Simulation summary

Formula, Symmetry, System, Method, Remark, Result
trigonal Te, -, "(0001)-oriented surface, 8.0 Å thick film", PBEsol+D3, doubtful: it includes the strain energy of another functional's geometry, surface energy 0.97 J/m²
Sn₃Ge₃SeS₂Te₃, No. 8, -, r2SCAN meta-GGA, -, volume 27.5 Å³ per atom
SrAg₂Si₂, No. 139, "(100)-oriented surface, 8.8 Å thick film", DFT (PBE), -, work function 3.81 eV
Ta2Mo2AsP3, Cm, "neutral Mo vacancy (site 1 of 2), 24-atom cell, from the pure elements", PET-OMAD-S (machine-learned potential), -, formation energy 2.06 eV